compound & case & theory & remark & isotropic ¹⁷O hyperfine constant a$_{iso}$ [MHz] & smallest-magnitude principal value of the ¹⁷O hyperfine tensor [MHz] & ¹⁷O hyperfine tensor eigenvalue of second-largest magnitude [MHz] & largest-magnitude principal component of the oxygen-17 hyperfine interaction [MHz] \\
\hline
amorphous InGaZnO$_{4}$ (a-InGaZnO$_{4}$) & O atom (neighbours Ga at 1.88 Å (which has 5 O), Zn at 1.92 Å (4 O), Zn at 1.95 Å (4 O); 3.46 Å from the defect) at an O vacancy (charge +1; the missing O was bonded to 1 Ga and 2 Zn; nearest metals Zn at 1.8 Å, Zn at 2.6 Å, Ga at 3.5 Å, Zn at 3.6 Å and Zn at 3.6 Å) & r2SCAN & not checked against measurements; a learned potential made the glass; it may ionize in a larger cell; this form is never the stable one in HSE06 & -74.0 & -61.0 & -61.0 & -101 \\